First-principles data

With DFT-r2SCAN, we obtain for Co1 La12 Ni23 Rh36 (P-6m2) a density of 9.76 g/cm³, an energy above competing phases of 13 meV/atom, a cohesive energy of 5.28 eV/atom and a states at Fermi level of 0.93 per eV per atom.